{"formula": "cobalt (Co)", "sg": "Fm-3m, #225", "case": "(001)-oriented surface, d_slab = 8.7 Å", "experiment": "Co (fcc, Fm-3m): work function 5 eV", "xc": "RPBE", "work function [eV]": 3.71}